With r²SCAN, we obtain for ordered Al-for-Mo substitution (1 per 16 Mo sites) in molybdenum in Im-3m, cubic (neutral Mo15Al cell of symmetry Pm-3m, in tension along [100], other stresses relaxed) a distance between the Mo-Mo neighbours that the load stretches most (at 0% tensile strain) of 3.170 Å, a distance between the Mo-Mo neighbours that the load stretches most (at 1% tensile strain) of 3.204 Å, a distance between the Mo-Mo neighbours that the load stretches most (at 2.5% tensile strain) of 3.256 Å, a distance between the Mo-Mo neighbours that the load stretches most (at 5% tensile strain) of 3.343 Å, a distance between the Mo-Mo neighbours that the load stretches most (at 7.5% tensile strain) of 3.429 Å and a distance between the Mo-Mo neighbours that the load stretches most (at 10% tensile strain) of 3.514 Å.